DFT results

Crystal & Symmetry & System & Method & Calculated bandgap [eV] \\
\hline
Zn$_2$CdGa$_2$GeO$_8$ & Cm, no. 8 & - & DFT (PBE) & 0.64 \\
Pt$_2$Ni & - & film with its surfaces parallel to the (0001) planes, ~13 Å thick ({111} of the parent cubic lattice), outermost Pt replaced by Ir & DFT (PBEsol) & 0.00 \\